{"formula": "Al3Sn(BO3)4", "sg": "R32", "xc": "r²SCAN shifted to the HSE06 gap", "computed absorption onset relative to the band gap [eV]": 0.01, "direct absorption onset at α = 10 μm⁻¹ [eV]": 1.08, "coefficient of direct absorption for 589 nm light [per μm]": 0.00, "ideal solar conversion efficiency of a 0.5 micron thick PV cell without phonon-assisted absorption [%]": 17.6}
{"formula": "Sr2InAlTe5", "sg": "Cmc21", "xc": "r²SCAN+rVV10 shifted to the HSE06 gap", "computed absorption onset relative to the band gap [eV]": 0.31, "direct absorption onset at α = 10 μm⁻¹ [eV]": 1.89, "coefficient of direct absorption for 589 nm light [per μm]": 12, "ideal solar conversion efficiency of a 0.5 micron thick PV cell without phonon-assisted absorption [%]": 24.0}
{"formula": "Pr2PtO4", "sg": "Cmce", "xc": "r²SCAN shifted to the HSE06 gap", "remark": "4f levels left out", "computed absorption onset relative to the band gap [eV]": 0.78, "direct absorption onset at α = 10 μm⁻¹ [eV]": 2.83, "coefficient of direct absorption for 589 nm light [per μm]": 0.012, "ideal solar conversion efficiency of a 0.5 micron thick PV cell without phonon-assisted absorption [%]": 5.2}
{"formula": "Ba(O2)3", "sg": "C2/c", "xc": "r²SCAN shifted to the HSE06 gap", "computed absorption onset relative to the band gap [eV]": 0.02, "direct absorption onset at α = 10 μm⁻¹ [eV]": 0.69}
{"formula": "Rb4BiNp3Te8", "sg": "R-3m", "xc": "r²SCAN+rVV10 shifted to the HSE06 gap", "computed absorption onset relative to the band gap [eV]": 0.07, "direct absorption onset at α = 10 μm⁻¹ [eV]": 2.48, "coefficient of direct absorption for 589 nm light [per μm]": 4.3, "ideal solar conversion efficiency of a 0.5 micron thick PV cell without phonon-assisted absorption [%]": 24.6}
{"formula": "KCuThSe2S", "sg": "Cmcm", "xc": "r²SCAN+rVV10 shifted to the HSE06 gap", "computed absorption onset relative to the band gap [eV]": 0.39, "direct absorption onset at α = 10 μm⁻¹ [eV]": 3.55, "coefficient of direct absorption for 589 nm light [per μm]": 0.00, "ideal solar conversion efficiency of a 0.5 micron thick PV cell without phonon-assisted absorption [%]": 5.1}
{"formula": "ZnHfN2", "sg": "R-3m", "xc": "r²SCAN shifted to the HSE06 gap", "computed absorption onset relative to the band gap [eV]": 1.02, "direct absorption onset at α = 10 μm⁻¹ [eV]": 3.86, "coefficient of direct absorption for 589 nm light [per μm]": 0.00, "ideal solar conversion efficiency of a 0.5 micron thick PV cell without phonon-assisted absorption [%]": 1.6}
{"formula": "Na4PbSi2Te6", "sg": "C2", "xc": "r²SCAN shifted to the HSE06 gap + spin-orbit coupling", "computed absorption onset relative to the band gap [eV]": 0.34, "direct absorption onset at α = 10 μm⁻¹ [eV]": 2.42, "coefficient of direct absorption for 589 nm light [per μm]": 0.00, "ideal solar conversion efficiency of a 0.5 micron thick PV cell without phonon-assisted absorption [%]": 15.4}
{"formula": "Ca3Ce2HfN6", "sg": "C2/m", "xc": "r²SCAN shifted to the HSE06 gap", "computed absorption onset relative to the band gap [eV]": 0.00, "direct absorption onset at α = 10 μm⁻¹ [eV]": 2.51, "coefficient of direct absorption for 589 nm light [per μm]": 0.00, "ideal solar conversion efficiency of a 0.5 micron thick PV cell without phonon-assisted absorption [%]": 17.6}
{"formula": "Sr10Mg2Fe3Mo5O30", "sg": "P-1", "xc": "r²SCAN+U shifted to the HSE06 gap", "computed absorption onset relative to the band gap [eV]": 0.26, "direct absorption onset at α = 10 μm⁻¹ [eV]": 1.74, "coefficient of direct absorption for 589 nm light [per μm]": 1.5, "ideal solar conversion efficiency of a 0.5 micron thick PV cell without phonon-assisted absorption [%]": 17.8}
{"formula": "CrAsS3", "sg": "Pnma", "xc": "r²SCAN+rVV10 shifted to the HSE06 gap", "computed absorption onset relative to the band gap [eV]": 0.21, "direct absorption onset at α = 10 μm⁻¹ [eV]": 2.55, "coefficient of direct absorption for 589 nm light [per μm]": 3.2, "ideal solar conversion efficiency of a 0.5 micron thick PV cell without phonon-assisted absorption [%]": 22.4}
{"formula": "LaMoN3", "sg": "P21/m", "xc": "r²SCAN shifted to the HSE06 gap", "computed absorption onset relative to the band gap [eV]": 0.07, "direct absorption onset at α = 10 μm⁻¹ [eV]": 2.98, "coefficient of direct absorption for 589 nm light [per μm]": 0.00, "ideal solar conversion efficiency of a 0.5 micron thick PV cell without phonon-assisted absorption [%]": 13.6}
{"formula": "Ag5ClF4", "sg": "I4/m", "xc": "r²SCAN shifted to the HSE06 gap", "computed absorption onset relative to the band gap [eV]": 1.36, "direct absorption onset at α = 10 μm⁻¹ [eV]": 3.63, "coefficient of direct absorption for 589 nm light [per μm]": 0.26, "ideal solar conversion efficiency of a 0.5 micron thick PV cell without phonon-assisted absorption [%]": 6.8}
{"formula": "AgF", "sg": "P63/mmc", "xc": "r²SCAN shifted to the HSE06 gap", "computed absorption onset relative to the band gap [eV]": 1.15, "direct absorption onset at α = 10 μm⁻¹ [eV]": 3.69, "coefficient of direct absorption for 589 nm light [per μm]": 0.00, "ideal solar conversion efficiency of a 0.5 micron thick PV cell without phonon-assisted absorption [%]": 4.8}
{"formula": "RbP5", "sg": "Pmc21", "xc": "r²SCAN+rVV10 shifted to the HSE06 gap", "computed absorption onset relative to the band gap [eV]": 0.03, "direct absorption onset at α = 10 μm⁻¹ [eV]": 2.70, "coefficient of direct absorption for 589 nm light [per μm]": 1.8, "ideal solar conversion efficiency of a 0.5 micron thick PV cell without phonon-assisted absorption [%]": 20.5}
{"formula": "Gd2CI2", "sg": "P-3m1", "xc": "r²SCAN+rVV10 shifted to the HSE06 gap", "computed absorption onset relative to the band gap [eV]": 0.23, "direct absorption onset at α = 10 μm⁻¹ [eV]": 1.37, "coefficient of direct absorption for 589 nm light [per μm]": 13, "ideal solar conversion efficiency of a 0.5 micron thick PV cell without phonon-assisted absorption [%]": 25.9}
{"formula": "Rb4RuO4", "sg": "C2/m", "xc": "r²SCAN shifted to the HSE06 gap", "computed absorption onset relative to the band gap [eV]": 0.06, "direct absorption onset at α = 10 μm⁻¹ [eV]": 3.61, "coefficient of direct absorption for 589 nm light [per μm]": 0.00, "ideal solar conversion efficiency of a 0.5 micron thick PV cell without phonon-assisted absorption [%]": 6.7}
{"formula": "RhTeI", "sg": "P21/m", "xc": "r²SCAN+rVV10 shifted to the HSE06 gap", "computed absorption onset relative to the band gap [eV]": 0.30, "direct absorption onset at α = 10 μm⁻¹ [eV]": 1.64, "coefficient of direct absorption for 589 nm light [per μm]": 32, "ideal solar conversion efficiency of a 0.5 micron thick PV cell without phonon-assisted absorption [%]": 24.3}
{"formula": "BiI2Br", "sg": "C2/m", "xc": "r²SCAN shifted to the HSE06 gap + spin-orbit coupling", "computed absorption onset relative to the band gap [eV]": 0.15, "direct absorption onset at α = 10 μm⁻¹ [eV]": 2.34, "coefficient of direct absorption for 589 nm light [per μm]": 1.8, "ideal solar conversion efficiency of a 0.5 micron thick PV cell without phonon-assisted absorption [%]": 18.6}
{"formula": "La3YbO4Se3", "sg": "Amm2", "xc": "r²SCAN shifted to the HSE06 gap", "computed absorption onset relative to the band gap [eV]": 0.02, "direct absorption onset at α = 10 μm⁻¹ [eV]": 1.83, "coefficient of direct absorption for 589 nm light [per μm]": 29, "ideal solar conversion efficiency of a 0.5 micron thick PV cell without phonon-assisted absorption [%]": 26.7}
{"formula": "CsRbAsH", "sg": "Cm", "xc": "r²SCAN+rVV10 shifted to the HSE06 gap", "computed absorption onset relative to the band gap [eV]": 0.36, "direct absorption onset at α = 10 μm⁻¹ [eV]": 2.81, "coefficient of direct absorption for 589 nm light [per μm]": 2.1, "ideal solar conversion efficiency of a 0.5 micron thick PV cell without phonon-assisted absorption [%]": 18.2}
{"formula": "KHg2PdBr8", "sg": "P-1", "xc": "r²SCAN+rVV10 shifted to the HSE06 gap", "computed absorption onset relative to the band gap [eV]": 0.09, "direct absorption onset at α = 10 μm⁻¹ [eV]": 1.63, "coefficient of direct absorption for 589 nm light [per μm]": 3.1, "ideal solar conversion efficiency of a 0.5 micron thick PV cell without phonon-assisted absorption [%]": 27.9}
{"formula": "WMo2Se4S2", "sg": "P3m1", "xc": "r²SCAN+rVV10 shifted to the HSE06 gap", "computed absorption onset relative to the band gap [eV]": 0.74, "direct absorption onset at α = 10 μm⁻¹ [eV]": 2.07, "ideal solar conversion efficiency of a 0.5 micron thick PV cell without phonon-assisted absorption [%]": 13.7}
{"formula": "Zr2NiPdSn2", "sg": "Pm", "xc": "r²SCAN shifted to the HSE06 gap", "computed absorption onset relative to the band gap [eV]": 0.72, "direct absorption onset at α = 10 μm⁻¹ [eV]": 1.46, "coefficient of direct absorption for 589 nm light [per μm]": 44, "ideal solar conversion efficiency of a 0.5 micron thick PV cell without phonon-assisted absorption [%]": 6.5}
{"formula": "ordered MgTe0.75S0.25", "sg": "Pmm2", "xc": "r²SCAN+rVV10 shifted to the HSE06 gap", "computed absorption onset relative to the band gap [eV]": 0.44, "direct absorption onset at α = 10 μm⁻¹ [eV]": 4.35, "coefficient of direct absorption for 589 nm light [per μm]": 0.00, "ideal solar conversion efficiency of a 0.5 micron thick PV cell without phonon-assisted absorption [%]": 4.1}
{"formula": "Sr2CmRuO6", "sg": "P21/c", "xc": "r²SCAN shifted to the HSE06 gap", "computed absorption onset relative to the band gap [eV]": 0.09, "direct absorption onset at α = 10 μm⁻¹ [eV]": 1.85, "coefficient of direct absorption for 589 nm light [per μm]": 19, "ideal solar conversion efficiency of a 0.5 micron thick PV cell without phonon-assisted absorption [%]": 27.6}
{"formula": "FeMo3S4", "sg": "P-1", "xc": "r²SCAN shifted to the HSE06 gap", "computed absorption onset relative to the band gap [eV]": 0.06, "direct absorption onset at α = 10 μm⁻¹ [eV]": 1.35, "coefficient of direct absorption for 589 nm light [per μm]": 28, "ideal solar conversion efficiency of a 0.5 micron thick PV cell without phonon-assisted absorption [%]": 31.2}
{"formula": "AgZnGaSe3", "sg": "Cm", "xc": "r²SCAN+rVV10 shifted to the HSE06 gap", "computed absorption onset relative to the band gap [eV]": 0.18, "direct absorption onset at α = 10 μm⁻¹ [eV]": 2.98, "coefficient of direct absorption for 589 nm light [per μm]": 5.6, "ideal solar conversion efficiency of a 0.5 micron thick PV cell without phonon-assisted absorption [%]": 26.3}
{"formula": "PdTeBrCl", "sg": "P-1", "xc": "r²SCAN+rVV10 shifted to the HSE06 gap", "computed absorption onset relative to the band gap [eV]": 0.27, "direct absorption onset at α = 10 μm⁻¹ [eV]": 2.03, "coefficient of direct absorption for 589 nm light [per μm]": 14, "ideal solar conversion efficiency of a 0.5 micron thick PV cell without phonon-assisted absorption [%]": 22.7}
{"formula": "CsCdNpTe3", "sg": "Cmcm", "xc": "r²SCAN+rVV10 shifted to the HSE06 gap", "computed absorption onset relative to the band gap [eV]": 0.10, "direct absorption onset at α = 10 μm⁻¹ [eV]": 2.82, "coefficient of direct absorption for 589 nm light [per μm]": 9.6, "ideal solar conversion efficiency of a 0.5 micron thick PV cell without phonon-assisted absorption [%]": 24.6}
{"formula": "BaBeUS4", "sg": "P21/m", "xc": "r²SCAN shifted to the HSE06 gap", "computed absorption onset relative to the band gap [eV]": 0.09, "direct absorption onset at α = 10 μm⁻¹ [eV]": 3.07, "coefficient of direct absorption for 589 nm light [per μm]": 2.4, "ideal solar conversion efficiency of a 0.5 micron thick PV cell without phonon-assisted absorption [%]": 20.9}
{"formula": "K4CoIr3S8", "sg": "R-3m", "xc": "r²SCAN shifted to the HSE06 gap", "computed absorption onset relative to the band gap [eV]": 0.11, "direct absorption onset at α = 10 μm⁻¹ [eV]": 2.44, "coefficient of direct absorption for 589 nm light [per μm]": 1.5, "ideal solar conversion efficiency of a 0.5 micron thick PV cell without phonon-assisted absorption [%]": 21.0}